First-principles data

crystal	space group	measured	method	result
La6LuGaO	F-43m, cubic	-	r2SCAN meta-GGA	calculated density 6.632 g/cm3; average nearest-neighbor distance ⟨dNN⟩ 2.775 Å; a-axis length 10.31 Å; average distance from the La site to the atoms in its nearest-neighbour shell 2.526 Å
Ca2V2N3	C2/m, monoclinic	-	DFT (PBEsol)	calculated density 4.103 g/cm3; average nearest-neighbor distance ⟨dNN⟩ 2.050 Å; a-axis length 10.48 Å; b 3.243 Å; c lattice constant 5.534 Å; angle β between the conventional lattice vectors a and c 105.4 °
PtTa2O6	P42/mnm	-	r2SCAN meta-GGA	calculated density 10.00 g/cm3; average nearest-neighbor distance ⟨dNN⟩ 2.001 Å; a-axis length 4.826 Å; c lattice constant 9.310 Å; mean bond length between the Pt site and its 6 nearest neighbours 2.210 Å
MnTe2	C2/m	MnTe2 (Pa-3): density 6.15 g/cm³ (from lattice constant)	rev-vdW-DF2	calculated density 6.848 g/cm3; average nearest-neighbor distance ⟨dNN⟩ 2.671 Å; a-axis length 6.588 Å; b 3.805 Å; c lattice constant 6.000 Å; angle β between the conventional lattice vectors a and c 90.05 °